DFT results

When a free-standing 1.1 nm thick (100) film of Mo [Im-3m] (7 atomic layers, with 10.1 H atoms/nm² adsorbed in an ordered layer on the top face, 300 K, current along [011]) is calculated with PBEsol on rescaled r2SCAN geometries (remark: not checked against measurements), the ballistic conductance per width is 13.1 G₀/nm, the ballistic conductance per cross-sectional area is 0.925 ×10¹⁵ S/m², the ratio to the bulk's ballistic conductance per area is 0.749 and the ratio to the bulk's conductivity (at the same constant relaxation time) is 0.370.
When one impact of a neutral 5 eV Ar atom on (0001) graphite surface (θ_i = 60° from the normal, impact parameters b_1 = 1.80 Å and b_2 = 0.95 Å (both top-layer C), T_s = 0 K) is calculated with r2SCAN molecular dynamics (remark: not checked against measurements; the total energy wasn't well conserved; the error in the total energy is over a tenth of the energy lost; one trajectory, not a mean), the kinetic energy of the reflected Ar is 3.82 eV and the share of its energy that the reflected Ar keeps is 76.3 %.
We ran HSE06 on r2SCAN geometries on an O atom (bonded to 2 In and 2 Zn; 2.94 Å from the defect) at an O vacancy holding two H (charge +2; as one H on metal and a hydroxyl; the missing O was bonded to 2 In and 2 Zn; nearest metals Zn at 1.9 Å, In at 2.0 Å, In at 2.3 Å, Zn at 3.0 Å and Zn at 3.5 Å) in a-InZnO (In:Zn = 1:2) (remark: such values missed their lab check; a learned potential made the glass; the sign means little, as η is near 1) and found that its quadrupole coupling C_Q of ¹⁷O is -2.94 MHz.
We ran rev-vdW-DF2 on an ordered monolayer of the sulfonic acid C12H26O3S (R-SO3H → RSO3* + ½ H2, R = dodecyl) on bare W(110) (4.72 molecules per nm², 1 per cell) (remark: this kind of calculation missed its lab check; such changes were mostly too negative) and found that its change in work function on coating is -3.47 eV.
We ran PBE0-D3(BJ) on gaseous Pd(EtCp)2 (remark: a ground state's spin is unsure) and found that its energy of the singlet relative to the triplet is -0.5 kJ/mol.
We ran PBE0-D3(BJ) on the gas-phase reaction GeCl2(OiPr)2 → GeCl(OiPr)2 + Cl and found that its Ge-Cl distance to the leaving ligand in the reactant is 2.140 Å, its total Wiberg-Mayer bond order to the leaving ligand is 0.83, its relaxed force constant of the bond that breaks is 244 N/m, its Bader charge on the leaving ligand in the reactant is -0.55 e and its electronic dissociation energy to unrelaxed fragments is 405 kJ/mol.
We ran r2SCAN+rVV10 on the reaction Si-CH3 + HCl → Si-Cl + CH4 of one molecule with one Si-CH3 bond in methyl-terminated OSG (SiCOH) with Me/Si = 1.0 (Si22C22O33H66 cell) (scission of a representative 1.84 Å bond, with 3 O and 1 C around the attacked silicon and 3 H and 1 Si around the leaving carbon, whose other bonds lie 111°, 111° and 111° from it) (remark: the glass is a bond-switching model) and found that its zero-point correction to the energy of the molecule beside the bond before it reacts (relative to the free gas and the empty glass) is 0.05 eV, its zero-point correction to the transition-state energy (relative to the free gas and the empty glass) is 0.06 eV and its zero-point correction to the reaction energy (from the free gas and the empty glass, with the by-product removed to the gas) is 0.08 eV.
We ran r2SCAN meta-GGA on a H–Si defect pair (H_i–Si_Ga) in wurtzite GaN (charge 0, atom: N with 1 Si at 1.82 Å and 3 Ga at 1.95 to 2.02 Å, 1.8 Å from the defect) and found that its Bader charge of N (ground state) is -1.82 e and its change in the Bader charge of N (from the perfect crystal) is -0.21 e.
When an O–C defect pair (O_i–C_i) in 4H-SiC [P63mc, No. 186] (4H polytype, charge +1, spin 1/2, about Cs symmetry, nucleus: C with 2 C at 1.44 to 1.48 Å and 1 Si at 1.72 Å, part of the defect and with the most spin) is calculated with DD-PBE0 on HSE06 geometries, the isotropic ¹³C hyperfine coupling a is 47.4 MHz, the axial ¹³C hyperfine coupling b (A∥ = a + 2b) is 50.5 MHz and the net spin on the atom (in its Voronoi cell) is 0.494 electrons.
We ran harmonic transition-state theory on r2SCAN+rVV10//rev-vdW-DF2 on Cl atom transfer from adsorbed SiCl3I to the Si-terminated NbSi2(10-12) surface, leaving SiCl2I* (remark: the same calculation in rev-vdW-DF2 missed its lab check on barriers; further bonds break past the saddle) and found that its log10 of the forward rate constant in s⁻¹ (200 °C) is 5.6, its log10 of the forward rate constant in s⁻¹ (300 °C) is 6.9, its log10 of the forward rate constant in s⁻¹ (400 °C) is 7.8, its log10 of the backward rate constant in s⁻¹ (300 °C, per site at unit coverages) is -4.9 and its log10 of the reaction probability per collision from the gas (300 °C) is -5.2.
When an O atom (bonded to 1 Si at 1.55 Å; 2.9 Å from the defect's centre; 3.7 Å into the amorphous SiO2 from the interface) at a Si dangling bond (backed by three O) with added O (charge -1; 3.0 Å into the amorphous SiO2 from the interface) in a stack of SiO2 on Si(001) is calculated with HSE06 ΔSCF (remark: atoms' shifts narrowly missed their lab check; one small model of the interface; a bond of the stack has broken), the core-level O 1s binding-energy shift (relative to the same atom without the defect) is -4.16 eV.
We ran r2SCAN+rVV10 on the reaction SiH4(g) → SiH3* + H* (dissociative adsorption) at the two atoms of one dimer (bare Si and bare Si) on clean Si(001)-(2×1) surface with a nearby Ga atom in the nearest equivalent top site without a bond to the reaction site (A = 2.36 nm² per surface cell) and found that its Si-Si distance at the transition state (a bond that the reaction forms) is 2.82 Å, its H-Si distance at the transition state (a bond that the reaction forms) is 1.61 Å, its Si-H distance at the transition state (a bond that the reaction breaks) is 1.70 Å and its lower bound on the transition state's imaginary frequency is 177 cm-1.
We ran B2GP-PLYP-D3(BJ)//ωB97X-D3(BJ) on dissociative ionization of gaseous GaF(OH) to GaF⁺ + OH + 2e⁻ by electron impact (remark: not checked against measurements) and found that its thermochemical threshold energy at 0 K is 12.44 eV.
When an O vacancy in a stack of orthorhombic Hf0.5Zr0.5O2 between TiN(111) electrodes (1.4 angstrom from the electrode's outer atomic plane at interface no. 2, bonding partners 2 Hf and 3 Ti, 6.3×10¹³ per square centimetre) is calculated with LAK (remark: one site in one model; far spins add noise; not checked against measurements), the formation energy at the electrode's Fermi level (against O2 molecules) is 5.28 eV, the scavenging energy to move this site's O into the electrode (negative if favourable) (between the electrode's inner atoms) is 6.78 eV, the scavenging energy to move this site's O into the electrode (negative if favourable) (in a vacancy of N that the electrode already has) is 0.52 eV and the energy to move this site's O to the nearer interface (negative if favourable) is -0.51 eV.
When the aqueous cleavage of the Si-Si bond of SiH-Si under the dimer of a nine-atom cage cut from Si(100) and capped with H (a cluster model of silicon) by HF2⁻ (3 further explicit waters, etchant at 1 mol/L, direct path with no adduct) is calculated with ωB97M-V/SMD//B3LYP-D4 (remark: this method missed its lab check; a lower path may exist), the gas-phase electronic part of the Gibbs energy barrier at 25 °C is -24.3 kJ/mol, the continuum solvation part of the Gibbs energy barrier at 25 °C is 80.9 kJ/mol, the zero-point part of the Gibbs energy barrier at 25 °C is 2.0 kJ/mol, the thermal enthalpy part of the Gibbs energy barrier at 25 °C is 4.3 kJ/mol and the entropic (-TΔS) part of the Gibbs energy barrier at 25 °C is 45.3 kJ/mol.
When the etch step (*N)2(*NH)SnF + HF(g) + H2O(g) → (*N)2SnF2···*NH2 + H2O(g) (HF adding across the Sn-N back bond (to *NH), with H2O as the proton's relay; Sn in place of the reacting Si atom) on β-Si3N4(0001) with surface group densities of 6.0 nm⁻² for NH2 and 6.0 nm⁻² for NH (simulation cell of 1.50 nm²) is calculated with r2SCAN+rVV10, the Sn-F distance at the transition state (a bond that the reaction forms) is 2.41 Å, the O-H distance at the transition state (a bond that the reaction forms) is 1.23 Å, the N-H distance at the transition state (a bond that the reaction forms) is 1.39 Å, the F-H distance at the transition state (a bond that the reaction breaks) is 1.12 Å, the O-H distance at the transition state (a bond that the reaction breaks) is 1.17 Å and the lower bound on the transition state's imaginary frequency is 1018 cm-1.
When the gas-phase dissociative electron attachment e⁻ + TaF4(SMe) → TaF3(SMe) + F⁻ is calculated with ωB97M-V//ωB97X-D3(BJ) (remark: not checked against measurements), the thermochemical threshold energy at 0 K is 2.57 eV.
We ran r2SCAN+rVV10 on a slab model of the orthorhombic Pca21 ZrO2 (010) surface (free-standing, 6 cation layers) (polar c axis, coverage of 1 NH3 per 27 Å² on each face) (remark: not checked against measurements) and found that its mean cation Bader charge in cation layer 1 (counted from the surface, mean of both faces) is 2.60 e, its mean cation Bader charge in cation layer 2 (counted from the surface, mean of both faces) is 2.67 e and its mean cation Bader charge in cation layer 3 (counted from the surface, mean of both faces) is 2.68 e.
When WF6 on (2×1) Si0.5Ge0.5(100) with the dimer dangling bonds saturated by hydrogen, one H per dimer atom (coverage 0.82 × 10¹⁴ cm⁻², molecular state) is calculated with RPBE-D3//r2SCAN+rVV10 (remark: not checked against measurements; the gap nearly closes, so it's sensitive to the cell and method; one random arrangement of the alloy), the adsorption energy (negative if bound) is -0.38 eV.
We ran HSE06 on r2SCAN geometries (VASP) on interstitial Pt at the coherent twin boundary on (111) in Si [Fd-3m] (charge 0, relative to its lowest site in the bulk) (remark: not checked against measurements) and found that its site energy (1.4 Å from the fault's middle, beside 6 Si) is -0.192 eV.
We ran harmonic transition-state theory on r2SCAN+rVV10//rev-vdW-DF2 on the dissociation step *CCHCO → *CHC + *CO on the (211) facet of Ir (remark: the same calculation in rev-vdW-DF2 missed its lab check on barriers) and found that its log10 of the forward rate constant in s⁻¹ (200 °C) is 9.7, its log10 of the forward rate constant in s⁻¹ (300 °C) is 10.4, its log10 of the forward rate constant in s⁻¹ (400 °C) is 10.8 and its log10 of the backward rate constant in s⁻¹ (300 °C, per site at unit coverages) is -3.7.
When a vacancy–N defect pair (VIn–NO) in InGaZnO4 [P2/m, No. 10] (row-ordered Ga/Zn, charge state 0, S = 1, at the In site coordinated by 6 O (average 2.19 Å) and the O site coordinated by 1 Ga and 3 In (average 2.15 Å), approximately C1 symmetry) is calculated with DD-PBE0 on HSE06 geometries, the net spin on all the Ga atoms is 0.00 electrons, the net spin on all the In atoms is 0.08 electrons, the net spin on all the N atoms is 0.86 electrons, the net spin on all the O atoms is 1.00 electrons and the net spin on all the Zn atoms is 0.05 electrons.
When Mo(NMe2)4 adsorbed on amorphous SiO2 with 4.1 OH per nm² (coverage 0.69 × 10¹⁴ cm⁻², molecular state) is calculated with RPBE-D3//r2SCAN+rVV10 (remark: the same calculation in r2SCAN+rVV10 missed its lab check; one small patch, and a learned potential made the glass; the surface is metastable, as it has a lower form; at best metastable, as a reacted form is lower in r2SCAN+rVV10), the adsorption energy (negative if bound) is -1.35 eV.
When α-PbO2-type TiO2 with 2 Zr for Ti in 8 formula units (one quasi-random cell, stress-free, space group Pc) is calculated with HSE06 on r2SCAN+rVV10 geometries (remark: not checked against measurements; the α-PbO2-type cell's phonons weren't tested), the computed band gap is 4.5 eV.